Calculations on substitutional manganese on the magnesium site (Mn_Mg) in calcium magnesium nickel antimonide Ca₂MgNi₄Sb₃ [P4̄m2] (substitution level 1/4) with r²SCAN yield a DOS near E_F (about ±0.4 eV) of 0.537 states/eV per atom, a spin polarisation of the electronic states near the Fermi level of -0.03 %, a net magnetic moment of the simulation cell (spin only) of 3.992 Bohr magnetons and a maximum atom-resolved spin moment of 3.821 Bohr magnetons.
Calculations on the (100) surface of Ga2STe2 [Imm2] (8.2 Å film) with HSE06 yield a surface energy σ of 0.29 J/m².
With optB88-vdW, we obtain for a neutral Rh interstitial in SrRhCoO6 [P312] (27-atom cell) a DOS near E_F (about ±0.4 eV) of 0.661 states/eV per atom, a spin polarisation of the electronic states near the Fermi level of -7.18 %, a net magnetic moment of the simulation cell (spin only) of 1.15 Bohr magnetons and a maximum atom-resolved spin moment of 0.227 Bohr magnetons.
With r²SCAN+rVV10, we obtain for Co substituting for Ni in Pt2Ni2GeSi [P4mm] (1 in 8) a DOS near E_F (about ±0.4 eV) of 0.217 states/eV per atom.
With rMS-RPBEl, we obtain for a (111) surface slab of manganese antimonide Mn₃Sb (approx. thickness 9 Å, Ni instead of the outermost Mn) a magnetic moment of 1.15 Bohr magnetons per atom.
Calculations on WPtNi intermetallic [I4mm] with MACE-MPA-0 (machine-learned potential) yield a lowest optical-branch frequency at the BZ center (negative for an imaginary mode) of 93.72 cm^-1.
Calculations on AsIn₈N₄P₂Sb [Cm] with r²SCAN yield an E_form of 0.03 eV atom⁻¹.
With SCAN+rVV10, we obtain for the (11-20) surface of BaPt [P63/mmc] (10.0 Å film) a surface energy σ of 0.84 J/m².